Simulation summary

3C-SiC:V (F-43m, [V] = 3.0×10²¹ cm⁻³, 6.25% of Si sites), r2SCAN cell size and shape kept as before doping, periodically spaced neutral dopants, local point group -42m by r²SCAN (remark: not checked against measurements; another form is close in energy, and other methods may prefer it) => theoretical lattice-strain component of ΔEg upon doping 0.008 eV
GaSb (F-43m) with P on 3.12% of the Sb sites (5.5×10²⁰ cm⁻³), periodic array of neutral dopants, at the undoped r2SCAN+rVV10 lattice by r²SCAN (remark: not checked against measurements) => theoretical lattice-strain component of ΔEg upon doping 0.079 eV